First-principles data

* Ga$_4$In$_4$N$_7$As (space group Pm, #6), cadmium at the gallium position (Cd$_{\mathrm{Ga}}$) (site 2 of 4), 25% Cd substitution: BEEF-vdW D(E) averaged from about 0.4 eV below to about 0.4 eV above E$_F$ 0.110 states/eV per atom
* Ti2CSb (space group R-3m), B substituting for C, 1 in 7: DFT (PBEsol) D(E) averaged from about 0.4 eV below to about 0.4 eV above E$_F$ 0.796 states/eV per atom
* Ta6PdPt (space group Pm-3): WC (remark: doubtful: the average over energy may be far from the value at the Fermi level itself, and can even change the other way) D(E) averaged from about 0.4 eV below to about 0.4 eV above E$_F$ 0.985 states/eV per atom
* ZrSi2 (space group C2/c), Sb substituting for Si (next to 2 Si and 6 Zr), 1 in 20: DFT-LDA D(E) averaged from about 0.4 eV below to about 0.4 eV above E$_F$ 0.319 states/eV per atom
* Zn$_9$Ca$_2$Sr (space group R$\bar{3}$m, #166): hybrid DFT (HSE06) D(E) averaged from about 0.4 eV below to about 0.4 eV above E$_F$ 0.348 states/eV per atom
* Ta5Nb2MoC8 (space group C2/m), neutral C vacancy (next to 2 Nb and 4 Ta), 32-atom cell: DFT (r2SCAN) D(E) averaged from about 0.4 eV below to about 0.4 eV above E$_F$ 0.334 states/eV per atom
* Ir$_4$Cu$_3$CaO$_{12}$ (space group Im$\bar{3}$, #204): r2SCAN+rVV10 D(E) averaged from about 0.4 eV below to about 0.4 eV above E$_F$ 0.649 states/eV per atom
* Rh3Cu (space group P-6m2), neutral Rh vacancy (next to 3 Cu and 9 Rh), 36-atom cell: hybrid DFT (HSE06) (remark: doubtful: the average over energy may be far from the value at the Fermi level itself, and can even change the other way) D(E) averaged from about 0.4 eV below to about 0.4 eV above E$_F$ 1.045 states/eV per atom
* AlRhRuSi (space group F$\bar{4}$3m, #216), neutral ruthenium on the aluminum site (Ru$_{\mathrm{Al}}$), 32 atoms/cell: HISS D(E) averaged from about 0.4 eV below to about 0.4 eV above E$_F$ 0.281 states/eV per atom
* AlCr$_6$P (space group Pm$\bar{3}$, #200), selenium at the phosphorus position (Se$_{\mathrm{P}}$), 1 out of 4: MS-PBEl D(E) averaged from about 0.4 eV below to about 0.4 eV above E$_F$ 0.686 states/eV per atom
* AlCu$_4$ (space group P2$_1$3, #198): DFT-LDA D(E) averaged from about 0.4 eV below to about 0.4 eV above E$_F$ 0.299 states/eV per atom
* Ta3W2Mo3 (space group R-3m), neutral Ta vacancy, 32-atom cell: DFT (PBEsol) D(E) averaged from about 0.4 eV below to about 0.4 eV above E$_F$ 0.676 states/eV per atom
* Rh$_3$CaO$_4$ (space group Pm$\bar{3}$n, #223), neutral calcium on the rhodium site (Ca$_{\mathrm{Rh}}$), 32 atoms/cell: DFT-LDA D(E) averaged from about 0.4 eV below to about 0.4 eV above E$_F$ 0.823 states/eV per atom
* Sn$_4$Pt$_3$U$_3$ (space group I$\bar{4}$3d, #220), gold at the platinum position (Au$_{\mathrm{Pt}}$), 8.33% Au substitution: DFT (PBEsol) (remark: not the ground state) D(E) averaged from about 0.4 eV below to about 0.4 eV above E$_F$ 2.084 states/eV per atom, spin polarization near the Fermi level 47.56 %, cell spin magnetic moment 10.18 Bohr magnetons, maximum atom-resolved spin moment 1.220 Bohr magnetons
* GaPt$_2$Pd$_4$La$_2$ (space group C2/m, #12): DFT-LDA D(E) averaged from about 0.4 eV below to about 0.4 eV above E$_F$ 0.365 states/eV per atom
* Ni$_3$PtCo$_3$ (space group P6$_3$/m, #176): DFT (PBEsol) D(E) averaged from about 0.4 eV below to about 0.4 eV above E$_F$ 1.135 states/eV per atom, spin polarization near the Fermi level -67.19 %, maximum atom-resolved spin moment 1.773 Bohr magnetons
* Zr3TiAs4 (space group P3m1): DFT (r2SCAN) D(E) averaged from about 0.4 eV below to about 0.4 eV above E$_F$ 0.399 states/eV per atom
* Ag5Bi2O6 (space group P-31m): MS1 D(E) averaged from about 0.4 eV below to about 0.4 eV above E$_F$ 0.266 states/eV per atom
* Ti12AgIn3 (space group P4/mmm), Si substituting for In (site 2 of 2), 1 in 6: DFT (PBEsol) D(E) averaged from about 0.4 eV below to about 0.4 eV above E$_F$ 1.285 states/eV per atom
* V$_2$Ta$_5$C$_7$ (space group R$\bar{3}$m, #166), nitrogen at the carbon position (N$_{\mathrm{C}}$) (site 3 of 4), 14.3% N substitution: BEEF-vdW D(E) averaged from about 0.4 eV below to about 0.4 eV above E$_F$ 0.441 states/eV per atom
* Sn$_4$GaMg$_3$Sr$_2$ (space group P$\bar{4}$m2, #115): BEEF-vdW D(E) averaged from about 0.4 eV below to about 0.4 eV above E$_F$ 0.298 states/eV per atom
* AlAg$_2$ (space group P2/m, #10), magnesium at the silver position (Mg$_{\mathrm{Ag}}$) (next to 10 Ag and 2 Al), 1 out of 16: hybrid DFT (HSE06) D(E) averaged from about 0.4 eV below to about 0.4 eV above E$_F$ 0.226 states/eV per atom
* Zr3PtRhPdAlIn2 (space group Pm): hybrid DFT (HSE06) D(E) averaged from about 0.4 eV below to about 0.4 eV above E$_F$ 0.239 states/eV per atom
* YPd4Ga8 (space group C2/m), neutral Ga vacancy (14-fold site), 26-atom cell: rMS-RPBEl D(E) averaged from about 0.4 eV below to about 0.4 eV above E$_F$ 0.369 states/eV per atom
* Mo (space group Im$\bar{3}$m, #229): WC D(E) averaged from about 0.4 eV below to about 0.4 eV above E$_F$ 0.675 states/eV per atom
* In$_2$Zn (space group Fm$\bar{3}$m, #225), germanium at the indium position (Ge$_{\mathrm{In}}$), 1 out of 16: BLYP (remark: doubtful) D(E) averaged from about 0.4 eV below to about 0.4 eV above E$_F$ 0.337 states/eV per atom
* Ti3NbGe5Si3 (space group P2), neutral Ge vacancy (next to 8 Ge, 2 Nb, 1 Si and 3 Ti), 36-atom cell: hybrid DFT (HSE06) D(E) averaged from about 0.4 eV below to about 0.4 eV above E$_F$ 0.309 states/eV per atom
* ZnMg$_4$Sr (space group Pmma, #51): DFT (PBEsol) D(E) averaged from about 0.4 eV below to about 0.4 eV above E$_F$ 0.497 states/eV per atom
* Ge$_4$Si$_{11}$C (space group Pm, #6), phosphorus at the silicon position (P$_{\mathrm{Si}}$) (site 9 of 11), 1 out of 22: DFT (PBEsol) D(E) averaged from about 0.4 eV below to about 0.4 eV above E$_F$ 0.121 states/eV per atom
* Al$_3$Ru$_2$ (space group I4/mmm, #139), nickel at the aluminum position (Ni$_{\mathrm{Al}}$) (next to 9 Al and 5 Ru), 1 out of 27: HISS D(E) averaged from about 0.4 eV below to about 0.4 eV above E$_F$ 0.208 states/eV per atom
* AuPd$_2$La$_5$ (space group I4/mcm, #140), neutral palladium on the gold site (Pd$_{\mathrm{Au}}$), 32 atoms/cell: DFT (PBEsol) D(E) averaged from about 0.4 eV below to about 0.4 eV above E$_F$ 1.117 states/eV per atom
* Heusler FeCo$_2$Si, platinum at the cobalt position (Pt$_{\mathrm{Co}}$), 1 out of 16: HSEsol D(E) averaged from about 0.4 eV below to about 0.4 eV above E$_F$ 0.114 states/eV per atom, spin polarization near the Fermi level 98.58 %, cell spin magnetic moment 49 Bohr magnetons, maximum atom-resolved spin moment 3.350 Bohr magnetons